Calculated properties

We ran DFT (LDA) on cubic CaF2 (calcium fluoride) (Fm-3m) (-1% biaxial strain in the (111) plane) and found that its lattice constant a is 5.309 Å, its density is 3.467 g/cm³, its mean distance to the nearest neighbour is 2.292 Å, its shortest distance from Ca to its first shell of neighbours is 2.292 Å, its longest distance from Ca to its first shell of neighbours is 2.320 Å and its strain normal to the (111) plane is 1.012 %. In the lab, unstrained CaF2 (Fm-3m) shows a = 5.45 Å. In the lab, unstrained CaF2 (fluorite, Fm-3m) shows a density of 3.1 g/cm³.
We ran DFT-PBEsol on tetragonal MoGeSi (I4mm) and found that its lattice constant a is 3.245 Å, its lattice constant c is 8.010 Å, its density is 7.741 g/cm³ and its mean distance to the nearest neighbour is 2.618 Å.
We ran PBE+D3(BJ) on hexagonal NbPBr (P-6m2) (-0.75% biaxial strain in the (0001) plane) and found that its lattice constant a is 3.238 Å, its lattice constant c is 12.62 Å, its density is 5.907 g/cm³, its mean distance to the nearest neighbour is 2.581 Å, its shortest distance from P to its first shell of neighbours is 2.514 Å and its longest distance from P to its first shell of neighbours is 2.514 Å.
When tetragonal intermetallic Nb2MoRu9 (P4/mmm) (-4.5% biaxial strain in the (110) plane) is calculated with DFT-r2SCAN, the lattice constant a is 3.848 Å, the lattice constant c is 11.09 Å, the density is 12.10 g/cm³, the mean distance to the nearest neighbour is 2.604 Å, the shortest distance from Mo to its first shell of neighbours is 2.604 Å and the longest distance from Mo to its first shell of neighbours is 2.833 Å.